First-principles data

| compound | theory | remark | log₁₀ of the forward rate constant k_f (s⁻¹) at 200 °C | log₁₀ of the forward rate constant k_f (s⁻¹) at 300 °C | log₁₀ of the forward rate constant k_f (s⁻¹) at 400 °C | log10 of the reverse rate constant in s⁻¹ at 300 °C, per site at unit coverages |
|---|---|---|---|---|---|---|
| CHCCC* → CHC* + C2* on Mo(110) | harmonic transition-state theory on optB88-vdW//rev-vdW-DF2 | the same calculation in rev-vdW-DF2 missed its lab check on barriers | 7.4 | 8.4 | 9.1 | -0.3 |
| dissociation of adsorbed CH₃C(C)C(CH₂)O into adsorbed CH₃C(C)C(CH)O and H on Ru(0001) | harmonic transition-state theory on optB88-vdW//rev-vdW-DF2 | the same calculation in rev-vdW-DF2 missed its lab check on barriers | 5.6 | 6.9 | 7.9 | 6.2 |